First-principles data

formula	symmetry	method	remark	result
PtF4(100) (Fdd2)/MoS2(0001) (P63/mmc) junction	-	r²SCAN+rVV10	-	work of separation 0.530 J/m²; shortest distance across 2.72 Å; interface dipole 3.88 eV
Ir3Ge7(100) (Im-3m)/Mg2NF(001) (I41/amd) junction	-	r²SCAN+rVV10	this method failed a lab check: work of separation	work of separation 1.12 J/m²
ZrO2(001) (P42/nmc) on a BaSe(100) (Fm-3m) substrate, lattice match 2	-	r²SCAN+rVV10 with HSE06 band edges	-	valence offset (film less substrate) -3.08 eV; conduction offset (film less substrate) -0.0558 eV
Gd2Sn2O7(110) (Fd-3m) on a Sc2S3(001) (Fddd) substrate	-	r²SCAN+rVV10 with HSE06 band edges	4f levels left out	valence offset (film less substrate) -2.00 eV; conduction offset (film less substrate) 0.621 eV
P4/nmm Bi2OS2(001) on Fm-3m Li2O(111)	-	r²SCAN+rVV10	-	work of separation 0.360 J/m²; shortest distance across 2.63 Å; interface dipole 0.437 eV
rhombohedral Pu3Y5Se8	No. 166	r2SCAN	the crystal is unstable	energy given off on taking up solid Al 0.55 eV per Al atom
Pt(111) (Fm-3m)/NiAl(111) (Pm-3m) junction, lattice match 3	-	r²SCAN+rVV10	-	work of separation 4.26 J/m²; shortest distance across 2.32 Å; contact potential 1.51 eV
MgSiN2(010) (Pna21)/BeS(110) (F-43m) junction	-	r²SCAN+rVV10	-	work of separation 0.846 J/m²; shortest distance across 1.64 Å; interface dipole -0.522 eV
Al5C3N(0001) (P63/mmc)/Si(111) (Fd-3m) junction	-	r²SCAN+rVV10	-	shortest distance across 1.97 Å
Gd3NbO7(100) (Cmcm)/Cu2SiS3(010) (Cc) junction	-	r²SCAN+rVV10	-	work of separation 1.66 J/m²; shortest distance across 1.61 Å
P63mc GaN(10-10) on Fm-3m HfO2(111)	-	r²SCAN+rVV10	-	work of separation 1.75 J/m²; shortest distance across 1.93 Å; interface dipole 0.232 eV
Fm-3m Ca(110) on R-3m CaGa2As2(11-20), fit 3	-	r²SCAN+rVV10	this method failed a lab check: work of separation	work of separation 1.78 J/m²